DFT results

crystal & space group & theory & remark & result \\
\hline
Zn₁₂CoMg & C2/m & r2SCAN & - & theoretical band gap 0.0 eV \\
SrMn₂P₂O₈ & P1̄ & r2SCAN+U & - & mean Bader basin volume (Sr) 17.1 Å³; mean Bader basin volume (Mn) 11.0 Å³; mean Bader basin volume (P) 2.8 Å³; mean Bader basin volume (O) 15.6 Å³ \\
Ba₃AsN & P6₃/mmc & r2SCAN+rVV10 & - & mean Bader basin volume (Ba) 27.9 Å³; mean Bader basin volume (As) 48.5 Å³; mean Bader basin volume (N) 16.6 Å³ \\
TlCsGeBr₄ & I4mm & r2SCAN+rVV10 & - & electron mass (in the ab plane) 0.17 m_e; electron mass (along c) 10 m_e \\
Pu₂CeO₄ & Fd3̄m & r2SCAN+U & - & volume 18 Å³ per atom \\
CoSc₄ & I4₁/amd & r2SCAN & - & shear modulus 26.6 GPa; Young's modulus 70.0 GPa; Poisson ratio 0.32; density 3.59 g/cm³; hydrostatic bulk modulus 64.0 GPa; universal anisotropy index 0.10 \\
Ru2NbSi & P4/mmm & r2SCAN & - & interband ε2 (0.5 eV) 26; interband ε2 (0.75 eV) 15; interband ε2 (1 eV) 9.6; interband ε2 (1.25 eV) 22; interband ε2 (1.5 eV) 19; interband ε2 (2 eV) 24 \\
WTaRbO₆ & Ima2 & r2SCAN+SOC & - & valence spin splitting 0.00 meV; valence spin splitting coefficient α 0.05 eV Å; conduction spin splitting 68 meV; conduction spin splitting coefficient α 0.22 eV Å \\
Co₄SmB & P6/mmm & r2SCAN & - & field gradient Vzz (B) -0.43 ×10²¹ V/m²; field gradient's asymmetry (B) 0.51; quadrupole coupling size (B) 0.426 MHz; highest NQR line (B) 0.222 MHz \\
PdCoLaGe₂ & I4̄m2 & r2SCAN & - & mean Bader basin volume (La) 21.4 Å³; mean Bader basin volume (Co) 14.5 Å³; mean Bader basin volume (Pd) 19.3 Å³; mean Bader basin volume (Ge) 18.9 Å³ \\
Bi₆AgPt & R3̄ & r2SCAN+rVV10 & metallic, and in good metals electrons carry most of the heat & bulk over shear modulus 4.29; longitudinal sound speed 2.34 km/s; transverse sound speed 0.99 km/s; mean sound speed 1.12 km/s; Debye temperature 109 K; minimum lattice thermal conductivity 0.26 W/(m K) \\
RhIn₃Na₃O₈ & R3̄m & r2SCAN & - & field gradient Vzz (Na) -0.64 ×10²¹ V/m²; field gradient's asymmetry (Na) 0.17; quadrupole coupling size (Na) 1.62 MHz; highest NQR line (Na) 0.812 MHz; field gradient Vzz (In) 8.29 ×10²¹ V/m²; field gradient's asymmetry (In) 0.18 \\
Ni₄Y₃ & Immm & r2SCAN & - & energy of formation -0.4 eV per atom \\
Cs₄B₂O₅ & Cm & r2SCAN shifted to the HSE06 gap & - & refractive index at long wavelengths 1.65; electronic permittivity 2.73; refractive index at 589 nm 1.67; birefringence at long wavelengths 0.030; birefringence at 589 nm 0.033; Abbe number 46 \\
Ir₄TaY₂Ge₃ & P4̄m2 & r2SCAN & - & bulk modulus 180 GPa \\
SnPd₅Mg₂ & Pbam & r2SCAN & - & interband ε2 (0.5 eV) 23; interband ε2 (0.75 eV) 47; interband ε2 (1 eV) 59; interband ε2 (1.25 eV) 52; interband ε2 (1.5 eV) 38; interband ε2 (2 eV) 19 \\
UY₃Na₄Te₈ & R3̄m & r2SCAN+rVV10 & - & nearest neighbours (Y–Te) 3.09 Å; nearest neighbours (U–Te) 3.15 Å; nearest neighbours (Na–Te) 3.18 Å \\
Ca₃K₂Si₃O₁₀ & C2/c & r2SCAN & - & electrons per atom (filled shells, K 3p) 6.0; band centre from the valence band top (filled shells, K 3p) -11.50 eV; electrons per atom (filled shells, Si 3p) 0.9; band centre from the valence band top (filled shells, Si 3p) -3.70 eV; electrons per atom (filled shells, O 2p) 5.3; band centre from the valence band top (filled shells, O 2p) -1.98 eV \\
ZnIrRh₂ & Cm & r2SCAN & - & field gradient Vzz (Zn) 3.07 ×10²¹ V/m²; field gradient's asymmetry (Zn) 0.12; quadrupole coupling size (Zn) 9.05 MHz; highest NQR line (Zn) 2.71 MHz \\
AlNiAu₂ & P4mm & r2SCAN & - & field gradient Vzz (Ni) -0.60 ×10²¹ V/m²; field gradient's asymmetry (Ni) 0.00; quadrupole coupling size (Ni) 2.35 MHz; highest NQR line (Ni) 1.18 MHz; field gradient Vzz (Al) 0.83 ×10²¹ V/m²; field gradient's asymmetry (Al) 0.00 \\
ZnPd₆Zr & P4/mmm & r2SCAN & - & nearest neighbours (Pd–Pd) 2.75 Å; nearest neighbours (Pd–Zn) 2.75 Å; nearest neighbours (Zr–Pd) 2.80 Å \\
VAg₂KBr₆ & P1 & r2SCAN+U+rVV10 & - & hole mass (at 7° from c) 0.89 m_e; hole mass (at 7° from [1−10]) 1.6 m_e; hole mass (at 9° from [11−1]) 4.8 m_e \\
Tm3Fe4Ge4 & Immm & r2SCAN & - & net moment without 4f moments 0.00 μB per formula unit \\
Ga₃Ti₃Sc & P6₃/m & r2SCAN & - & mean Bader basin volume (Sc) 11.6 Å³; mean Bader basin volume (Ti) 14.0 Å³; mean Bader basin volume (Ga) 21.3 Å³ \\